Simulation summary

1. KLaZr2O6 (I-42m): MACE-MPA-0 (machine-learned potential) volume per atom 14.3 A^3/atom
2. CdHgZn2S4 (Cm), under 3 GPa: r²SCAN maximum first-shell Hg–neighbour separation r_max 2.521 Å, relative volume change -4.105 %
3. Ti8Al4CN3 (P-3m1), +2% biaxial strain in the (0001) plane: GGA-PBEsol electronic DOS in a window of about ±0.4 eV centered on the Fermi energy 0.455 states/eV per atom, total energy per atom referenced to zero strain 9.988 meV per atom, direction-averaged in-plane stress σ_ip (positive for tension) 6.088 GPa
4. Cd2AsI (P3m1): GGA-PBE computed band-gap energy 0.00 eV
5. Pt: GGA-PBEsol electronic DOS in a window of about ±0.2 eV centered on the Fermi energy 1.787 states/eV per atom, mean carrier speed at the Fermi energy 4.305 10⁵ m/s, temperature of fusion (T_fus) 1816 K [experiment: melting point = 2045 K (freezing point, IPTS-68 scale)]
6. NaLiAg2In4S8 (C2), +3% equibiaxial strain in (001): GGA-PBEsol maximum first-shell In–neighbour separation r_max 2.517 Å, ε_zz (z normal to the (001) plane) -2.929 %
7. InAl2PAs2 (I-4m2), under 2 GPa: GGA-PBEsol (remark: without LO-TO splitting) highest-frequency Γ mode without LO–TO splitting 408 1/cm
8. Ag2CuSn (Fm-3m): MS2 (remark: doubtful: it includes the strain energy of another functional's geometry) formation energy from the elements 0.06 eV per atom
9. K2NiF4-type K2MnF4, -1% equibiaxial strain in (001): GGA-PBEsol a 4.116 Å, lattice constant c 13.21 Å, crystal density 3.102 g/cm³, average distance from each atom to its closest neighbor 2.219 Å, shortest K nearest-neighbour distance 2.575 Å, maximum first-shell K–neighbour separation r_max 2.916 Å [experiment: unstrained K2MnF4 (K2NiF4 type, I4/mmm): a = 4.174, c = 13.272 Å, density = 3 g/cm³ (pycnometry)]
10. C15 YIr2 (Fd-3m), -1.5% biaxial strain in the (001) plane: MACE-MPA-0 (machine-learned potential) lowest zone-centre optic mode frequency (negative when imaginary) 76.69 1/cm
11. WTiMo2Te8 (Cm): rev-vdW-DF2 electronic DOS in a window of about ±0.4 eV centered on the Fermi energy 0.445 states/eV per atom
12. TaW3S2Se6 (Pm): LDA electronic DOS in a window of about ±0.4 eV centered on the Fermi energy 0.246 states/eV per atom
13. BaSrZr2Te6 (P-6m2): GGA-PBE volume per atom 34.3 A^3/atom
14. Zr2S3Se (Cm): PBE+D3(BJ) volume per atom 22.2 A^3/atom
15. Zr2S3Te (Pmn2_1): rev-vdW-DF2 a 3.596 Å, unit cell dimension b 13.05 Å, lattice constant c 6.280 Å, crystal density 4.578 g/cm³, average distance from each atom to its closest neighbor 2.583 Å, shortest Te nearest-neighbour distance 2.870 Å
16. TiPN3 (Amm2): GLLB-SC computed band-gap energy 1.76 eV
17. WSeTe (P6_3mc): PBE0@PBE computed smallest valence-to-conduction band gap at the same k-point 2.476 eV
18. NbZr2TiO8 (C222): GGA-PBEsol formation energy from the elements -3.16 eV per atom
19. Mo3CrCN3 (Pm), under 6 GPa: SCAN volume per atom 9.5 A^3/atom
20. Sn2Ge3Se4Te (I4mm): PET-MAD-S 1.6 (machine-learned potential) (remark: without LO-TO splitting) highest-frequency Γ mode without LO–TO splitting 195 1/cm
21. hollandite RbRu4O8, +2.4% equibiaxial strain in (001): PET-OMAD-S (machine-learned potential) volume per atom 12.4 A^3/atom
22. PdSeS (Pca21), -1.5% biaxial strain in the (001) plane: GGA-PBE computed band-gap energy 0.00 eV [experiment: unstrained PdSeS (PdS2 type): band gap = 0.65 eV]
23. Sr2ZrSnO6 (P4mm): GGA-PBEsol computed smallest valence-to-conduction band gap at the same k-point 2.998 eV
24. RuMoN2 (R-3m): GGA-PBE lowest zone-centre optic mode frequency (negative when imaginary) -189.1 1/cm